Within PBEsol0, Si3GeO8 [P3m1] (remark: doubtful: it includes the strain energy of another functional's geometry) is found to have a ΔE$_{mix}$ vs. P63/mmc SiO$_{2}$ and P63/mmc GeO$_{2}$ of 9.669 meV/atom.